Calculated properties

## alpha-Al2O3 (space group R-3c), Y–Y defect pair (Y_Al–Y_Al), charge -1, spin 1/2, about C1 symmetry, nucleus: O with 3 Al at 1.79 to 1.97 Å and 1 Y at 2.11 Å, 3.25 Å from the atom with the most spin
DD-PBE0 on HSE06 geometries results
isotropic ¹⁷O hyperfine coupling a: -67.5 MHz
axial ¹⁷O hyperfine coupling b (A∥ = a + 2b): -8.08 MHz
net spin on the atom (in its Voronoi cell): 0.111 electrons